DFT results

cubic LaCo4Sb12 (Im-3) was studied in PBE, where its net spin moment equals 0.0 μ_B/atom.